amorphous SiO2 with 4.1 OH per nm², C atom (in C4H10OSi; bonded to 2 H, C and Si) of the adsorbed product of the step O-H* + O-Si(nPr)(OMe)2* → (O)2Si(nPr)(OMe)* + MeOH (earlier: Si(nPr)(OMe)3 binds at O-H and loses OMe as MeOH), coverage 0.69 per nm²; PBEsol ΔSCF on r²SCAN+rVV10 geometries (remark: not checked against measurements; one small patch, and a learned potential made the glass; the surface is metastable, as it has a lower form; the product may have lower forms); core-level C 1s binding-energy shift (relative to C bonded to 2 H, C and Si in gaseous Si(nPr)(OMe)3): 0.38 eV